Simulation summary

Sc2GeS4 (space group Pnma, No. 62) was studied in HSE06 hybrid DFT, where its net magnetic moment equals 0.00 μB per atom.
Within r2SCAN meta-GGA, Ni2GaAl2 (space group P-3m1, No. 164) is found to have a net magnetic moment of 0.00 μB per atom.
Within r2SCAN meta-GGA, hemimorphite (Zn4Si2O7(OH)2·H2O) is found to have a net magnetic moment of 0.00 μB per atom.
Within r2SCANh, langasite-type calcium tantalum gallium silicate is found to have a net magnetic moment of 0.00 μB per atom.
Within r2SCAN+rVV10, SrHBr (strontium hydride bromide) (space group P4/nmm, No. 129) is found to have a net magnetic moment of 0.00 μB per atom.
Within r2SCAN+U, SrCaCr(PO4)2 (space group P-1, No. 2) is found to have a net magnetic moment of 0.00 μB per atom.
Within r2SCAN meta-GGA, Co9Ge4H2 (space group Fmm2, No. 42) is found to have a net magnetic moment of 0.00 μB per atom.
Within r2SCAN meta-GGA, Sr2YSbO6 (space group P2_1/c, No. 14) is found to have a net magnetic moment of 0.00 μB per atom.
Within r2SCAN meta-GGA, Hf4AlP (space group P4/mcc) is found to have a net magnetic moment of 0.00 μB per atom.
Within HSE06 hybrid DFT, SnSe5 (space group C2/m, No. 12) is found to have a net magnetic moment of 0.00 μB per atom.
Within HSE06 hybrid DFT, Ga4SnSb2Te (space group I-4, No. 82) is found to have a net magnetic moment of 0.00 μB per atom.
Sr4Se3 (space group R-3m, No. 166) was studied in DFT (PBEsol), where its net magnetic moment equals 0.00 μB per atom.
Within PBE0, CaO (calcia) (space group Pm-3m, No. 221) is found to have a net magnetic moment of 0.00 μB per atom.
Within r2SCAN meta-GGA, LaCuSi (space group P6_3/mmc, No. 194) is found to have a net magnetic moment of 0.00 μB per atom.
Pr2Cu2Sn3 (space group Cmcm, No. 63) was studied in r2SCAN meta-GGA (remark: 4f moments left out), where its net magnetic moment equals 0.00 μB per atom.
Within r2SCAN meta-GGA, Cu2AsS3 (space group Cmc21) is found to have a net magnetic moment of 0.00 μB per atom.